DFT results

DFT-PBEsol gives In2SeS in Pmn21 a density of 5.827 g cm⁻³, a mean nearest-neighbour distance of 2.564 Å, an average distance from S to its 3 nearest neighbors of 2.566 Å and an average distance from Se to its 3 nearest neighbors of 2.665 Å.
DFT (r2SCAN) predicts that trigonal ordered CsMg₀.₅Cd₀.₅Br₃ in No. 164 has a cell volume per atom of 34.2 Å3/atom.